Simulation summary

formula & space group & case & functional & theoretical direct band gap [eV] \\
\hline
GeTe$_2$ & C2/c & (001) facet, 17.2 Å slab & r2SCAN & 0.694 \\